First-principles data

single Pt atom adsorbed on Ni(100) | RPBE (remark: the same calculation in r2SCAN+rVV10 missed its lab check on metal adatoms) | energy change on adsorbing an isolated atom on the surface (negative if bound) -4.711 eV
GaInO4Zn in P2/m, O_{i}–O_{i} complex, ordered-cation model, N↑ − N↓ equivalent to 0 μB at q = 0 and 1 μB at q = -1, q = 0 not in its lowest-energy configuration but a metastable one | DD-r2SCAN (remark: a lower electronic state was found; it has rearranged away from the named sites; one charge is never the lowest (negative U); the pair isn't bound at some charges; one vibration describes it poorly; such values missed their lab check) | dimensionless Huang–Rhys coupling constant S for the defect relaxing in charge state 0 from its charge -1 geometry 76 | effective vibrational energy ħΩ of the charge 0 state along the 0/-1 configuration coordinate 36 meV | effective vibrational energy ħΩ of the charge -1 state along the 0/-1 configuration coordinate 37 meV